Simulation summary

compound  space group  theory  DOS within ~0.2 eV of EF [states/eV per atom]
V2Co3Si4  P-3m1, #164  DFT (PBEsol)  0.368